DFT results

rev-vdW-DF2 gives the surface reaction CH3C(CH2)OH(ads) + O(ads) → CH3C(CH)OH(ads) + OH(ads) on Ru(0001) a C-H distance in the transition state (breaking bond) of 1.49 Å, a H-O distance in the transition state (forming bond) of 1.29 Å, a magnitude of the transition state's imaginary frequency (rigid slab) of 1564 cm-1, a net Bader charge on the adsorbate in the transition state of -1.02 e and a zero-point correction to the forward barrier of -0.15 eV.